[r2SCAN] α-In2Se3-like monolayer Al2O3, in a form with sixfold metals and the middle anion centred (AbCaB), on its own relaxed lattice (remark: not checked against measurements): ΔE relative to the polar phase = -27.62 meV per 5-atom cell
[binary-encounter-Bethe (BEB) theory on Hartree-Fock orbitals with an ωB97M-V threshold] gaseous As(iPr)3, name: triisopropylarsine (remark: not checked against measurements): position of the maximum in the electron ionisation cross-section = 72 eV
[PBEsol + transition-state theory with r²SCAN vibrations] MoSi2 [I4/mmm], Mo-rich by 0.2 at.% (remark: the same calculation in r2SCAN missed its lab check on diffusion in compounds; a lower path may exist; may not be converged with the cell's size): E_a of the formula-unit net-transport diffusivity (not tracer) at 300 °C, ∥ c = 2.96 eV, log10 D_c of whole formula units (D_c in cm²/s, net transport along c, not tracer) at 100 °C = -43.3, log10 D_c of whole formula units (D_c in cm²/s, net transport along c, not tracer) at 300 °C = -29.3, log10 D_c of whole formula units (D_c in cm²/s, net transport along c, not tracer) at 400 °C = -25.4
[binary-encounter-Bethe (BEB) theory on G0W0 levels//ωB97X-D3(BJ)] gaseous ZrCl3(hfac), name: trichloro(hexafluoroacetylacetonato)zirconium (remark: not checked against measurements): peak total electron-impact ionisation cross-section = 30.9 Å², position of the maximum in the electron ionisation cross-section = 90 eV
[RPBE] single Pd atom adsorbed at an A-type, square-microfaceted step of Ru(0001) (remark: the same calculation in r2SCAN+rVV10 missed its lab check on metal adatoms): E_ads at the step foot (vs. free atom, negative = bound) = -3.788 eV
[binary-encounter-Bethe (BEB) theory on G0W0 levels//ωB97X-D3(BJ)] gaseous SbH2(OiPr), name: dihydrido(isopropoxo)antimony (remark: this method missed its lab check): peak total electron-impact ionisation cross-section = 16.0 Å²
[ωB97M-V/SMD//B3LYP-D4] the intermediate in the aqueous cleavage of the Ti-O bond of Ti(OH)3-OTi(OH)3 (a cluster model of TiO2) by F⁻, 4 further explicit waters, etchant at 1 mol/L, a path on which the metal first binds the new group; at this point: with the bond whole and a new group other than water on the metal: WBI of the Ti–O bond to the leaving group = 0.53, IAO net charge q(Ti) of the central atom = 1.39 e, IAO-derived partial atomic charge on the O being displaced = -0.76 e, WBI of the newly formed Ti–F bond = 0.57
[HSE06 on r²SCAN geometries] 4H-SiC (P63mc) with O on 1.56% of the Si sites (7.6×10²⁰ cm⁻³), periodic array of neutral dopants, site beside 4 C (hexagonal), at the undoped r2SCAN lattice, site symmetry m, no spin-orbit coupling (remark: not checked against measurements; another form is close in energy, and other methods may prefer it): change in energy with doping of the lowest level split from the top of the valence band, for minority spin = 0.006 eV, VBM spectral weight in the lowest of its split levels (minority spin) = 43 %, shift of the second-lowest minority-spin VBM-derived level upon doping = 0.094 eV, spectral weight of the 2nd-lowest sublevel of the split VB edge for minority spin = 41 %